{"compound": "Si₃C₂Ge(100) surface", "space_group": "No. 119", "system": "4.9 Å thick film", "method": "PBE", "density of states N(E) averaged over approximately EF ± 0.2 eV [states/eV per atom]": 0.314}
{"compound": "Ga₂AuBi₃(11-20) surface", "space_group": "No. 191", "system": "5.4 Å thick film", "method": "PBE+D3(BJ)", "remark": "doubtful", "density of states N(E) averaged over approximately EF ± 0.2 eV [states/eV per atom]": 0.583}
{"compound": "Pt₂NiTe₃(100) surface", "space_group": "No. 12", "system": "8.3 Å thick film", "method": "PW91", "density of states N(E) averaged over approximately EF ± 0.2 eV [states/eV per atom]": 0.545}
{"compound": "TiIrO₄(100) surface", "space_group": "No. 119", "system": "3.9 Å thick film", "method": "PBE", "density of states N(E) averaged over approximately EF ± 0.2 eV [states/eV per atom]": 0.499}
{"compound": "silver", "system": "(111)-oriented film, thickness t ≈ 9 Å", "method": "r2SCAN", "density of states N(E) averaged over approximately EF ± 0.2 eV [states/eV per atom]": 0.296}
{"compound": "Rh2Sn", "space_group": "Pnma", "system": "(010) surface, 6.3 Å film", "method": "revPBE", "density of states N(E) averaged over approximately EF ± 0.2 eV [states/eV per atom]": 1.028}
{"compound": "NbMoAs₂(100) surface", "space_group": "No. 44", "system": "5.0 Å thick film", "method": "r2SCAN", "density of states N(E) averaged over approximately EF ± 0.2 eV [states/eV per atom]": 0.379}
{"compound": "CrZrN2", "space_group": "P4/mmm", "system": "(110) surface, 6.6 Å film", "method": "PBEsol", "density of states N(E) averaged over approximately EF ± 0.2 eV [states/eV per atom]": 0.299, "near-EF spin polarization [%]": 21.69, "largest atomic spin magnetic moment [Bohr magnetons]": 2.523}
{"compound": "VTiO₄(100) surface", "space_group": "No. 65", "system": "13.0 Å thick film", "method": "PBE", "density of states N(E) averaged over approximately EF ± 0.2 eV [states/eV per atom]": 0.267, "near-EF spin polarization [%]": 99.01, "largest atomic spin magnetic moment [Bohr magnetons]": 0.975}
{"compound": "WNb", "system": "(100)-oriented film, thickness of about 10 Å, with substitution of the outermost Nb by Re", "method": "LDA", "density of states N(E) averaged over approximately EF ± 0.2 eV [states/eV per atom]": 1.147}
{"compound": "TiMoGe₂Si₂", "space_group": "No. 5", "method": "PBEsol", "density of states N(E) averaged over approximately EF ± 0.2 eV [states/eV per atom]": 0.457}
{"compound": "VTaNbC₃(010) surface", "space_group": "No. 44", "system": "6.6 Å thick film", "method": "LDA", "density of states N(E) averaged over approximately EF ± 0.2 eV [states/eV per atom]": 0.491}
{"compound": "W₆Mo", "space_group": "No. 12", "method": "PBE", "density of states N(E) averaged over approximately EF ± 0.2 eV [states/eV per atom]": 0.475}
{"compound": "Cs2NF", "space_group": "Imm2", "system": "(100) surface, 3.7 Å film", "method": "r2SCAN", "remark": "doubtful", "density of states N(E) averaged over approximately EF ± 0.2 eV [states/eV per atom]": 0.102}
{"compound": "B2 SiCo", "method": "PBEsol", "density of states N(E) averaged over approximately EF ± 0.2 eV [states/eV per atom]": 0.882, "average Fermi velocity [10⁵ m/s]": 2.521, "near-EF spin polarization [%]": -55.11, "largest atomic spin magnetic moment [Bohr magnetons]": 0.535}
{"compound": "aluminum diboride", "space_group": "No. 191", "method": "AM05", "density of states N(E) averaged over approximately EF ± 0.2 eV [states/eV per atom]": 0.125}